First-principles data

scalar-relativistic MP2 predicts that an isolated system of one neutral gold atom and one neutral lead atom (lowest electronic state obtained, classical binary collision, repulsive part of the potential only, energy in the centre-of-mass frame) (remark: not checked against measurements) has a momentum-transfer cross section (at 100 eV) of 6.20 Å² and a momentum-transfer cross section (at 300 eV) of 4.16 Å².

r²SCAN gives an O atom (bonded to 1 In, 1 Ga and 1 Zn; to 2 In, 1 Ga and 1 Zn without the defect; 2.64 Å from the defect) at an O vacancy holding one H (charge +1; as H on metal; the missing O was bonded to 2 In and 1 Zn; nearest metals In at 2.0 Å, In at 2.2 Å, Zn at 2.6 Å, Ga at 3.4 Å and Ga at 3.6 Å) in amorphous InGaZnO4 (remark: such values missed their lab check; a learned potential made the glass; includes a lasting rearrangement of the glass) a quadrupole coupling C_Q of ¹⁷O of 3.99 MHz and a field-gradient asymmetry η of 0.15.

RPBE gives the O(i) defect in Re2Al (I4/mmm) (remark: not checked against measurements) a formation energy relative to that of O's most stable site (extreme Re-rich limit, where a native defect costs no energy) of 0.00 eV, a formation energy relative to that of O's most stable site (extreme Al-rich limit, where a native defect costs no energy) of 0.00 eV and a formation energy relative to that of O's most stable site (chemical potentials midway between their two extremes) of 0.00 eV.

ωB97M-V//ωB97X-D3(BJ) gives gaseous AlH(SH) (name: hydrido(sulfanyl)aluminium) a change in the cation's energy on relaxing from the neutral's geometry of -0.84 eV and a change in the anion's energy on relaxing from the neutral's geometry of -0.40 eV.

r2SCAN+rVV10 on r2SCAN geometries predicts that Co interstitial in a-InGaZnO4 (q = +2, mean over supercells) (remark: not checked against measurements; a learned potential made the glass; an electronic state is unsure) has a barrier to migrate 10 Å from its lowest site of 2.23 eV.

rev-vdW-DF2 predicts that Al(C2H5)Cl adsorbed on Al/Rh-terminated RhAl(110) has a shortest bond from adsorbate Al to surface Rh of 2.56 Å, a shortest bond from adsorbate Al to surface Al of 2.82 Å, a shortest bond from adsorbate Cl to surface Al of 2.50 Å, a Al-C bond length within the adsorbate of 1.97 Å, a C-H bond length within the adsorbate of 1.10 Å and a C-C bond length within the adsorbate of 1.53 Å.

ωB97M-V//ωB97X-D3(BJ) gives a reaction intermediate of NbF5 + TiCl4 → NbClF4 + TiCl3F (ligand exchange, gas phase) (singlet, with both the reactant and the product bonds) (remark: not checked against measurements) an enthalpy at 298 K relative to the separated reactants of -36.4 kJ/mol.

optB88-vdW//rev-vdW-DF2 gives MoOI3 adsorbed on Mo(321) (remark: the same calculation in rev-vdW-DF2 missed its lab check on binding energies; a pose with a barely broken bond is lower; some starts fell apart, so it may be short-lived) a harmonic free energy of adsorption at 10 Pa (200 °C) of -5.78 eV, a harmonic free energy of adsorption at 10 Pa (300 °C) of -5.47 eV and a harmonic free energy of adsorption at 10 Pa (400 °C) of -5.16 eV.

r2SCAN+rVV10//rev-vdW-DF2 gives the reaction RuCp2(g) + 1/2 [Al(N(CH3)2)3]2(g) → RuAl(s) + 2 CpH(g) + 3 CH3NCH2(g) + 1/2 H2(g) (remark: this method missed its lab check, putting depositions too far uphill) an electronic reaction energy of 4.57 eV, a reaction free energy with each gas at 1 bar (200 °C) of 0.84 eV, a reaction free energy with each gas at 1 bar (300 °C) of 0.16 eV and a reaction free energy with each gas at 1 bar (400 °C) of -0.52 eV.

r2SCAN+rVV10 predicts that the ligand transfer F* + AlCl3 → Cl* + AlFCl2, which hands Cl to a top Ga atom (originally bonded to 3 F and 2 O) on fluorinated β-Ga2O3(010) with 11.6 F/nm² (periodic surface cell, 1.37 nm² in area) (remark: the surface is metastable, as it has a lower form) has a Cl-Ga distance at the transition state (a bond that the reaction forms) of 2.23 Å, a Al-F distance at the transition state (a bond that the reaction forms) of 2.29 Å, a Al-Cl distance at the transition state (a bond that the reaction breaks) of 2.39 Å, a F-Ga distance at the transition state (a bond that the reaction breaks, shorter of two) of 2.02 Å, a F-Ga distance at the transition state (a bond that the reaction breaks, longer of two) of 2.15 Å and a lower bound on the transition state's imaginary frequency of 88 cm-1.

r2SCAN+rVV10 gives one Mo atom on free-standing monolayer 1T-HfSe2 with one Se vacancy in the upper face (where it lands from above) a Bader charge of Mo of -0.04 e, a Hirshfeld moment of Mo of 0.00 μB, a net spin moment of 0 μB, a shortest Mo-Se distance of 2.53 Å and a shortest Mo-Hf distance of 2.68 Å.

r²SCAN gives the Si(Al)-C(O) associate in alpha-Al2O3 (charge -1, atom: Si with 1 C at 1.72 Å and 5 O at 1.80 to 2.06 Å, part of the defect) a Bader charge of Si (ground state) of 3.02 e.

r2SCAN molecular dynamics gives one impact of a neutral 25 eV Ar atom on fluorinated monoclinic HfO2(-111), with 18.3 F per nm² (incident along the normal, aimed at a point 0.1 Å from the highest atom, which is F, on a line that passes 0.08 Å from F 1.8 Å above the top and 0.69 Å from Hf at the top, slab at 0 K, depths below the host's highest atom, negative above it) (remark: the total energy wasn't well conserved; one trajectory, not a mean) a kinetic energy of the slab (at 97.9 fs) of 9.12 eV, a kinetic energy of the slab (at 138.3 fs) of 9.66 eV and a kinetic energy of the slab (at 390.3 fs) of 6.94 eV.

scalar-relativistic r2SCAN predicts that an isolated pair of neutral H and Pd atoms (lowest electronic state found, spin-unrestricted) has a net number of unpaired spins (1.2 Å apart) of 1 and a net number of unpaired spins (1.3 Å apart) of 1.

PBE0-D3(BJ)//ωB97X-D3(BJ) predicts that gaseous Zr(OMe)4(OH2) (name: aquatetramethoxozirconium) (remark: not checked against measurements; the ion is at best metastable) has an adiabatic electron affinity (the anion is in loosely held pieces) of -0.28 eV and an anion vertical detachment energy (the anion is in loosely held pieces) of 1.46 eV.

B2GP-PLYP-D3(BJ)//ωB97X-D3(BJ) gives gaseous Mo(NtBu)2H2 (name: bis(tert-butylimido)dihydridomolybdenum) (remark: not checked against measurements; spin-contaminated) a vertical ionization energy of 9.41 eV and an adiabatic ionization energy of 8.69 eV.